Simulation summary

HfZn3 in Pm-3m; DFT-PBEsol; volume 16 Å³/atom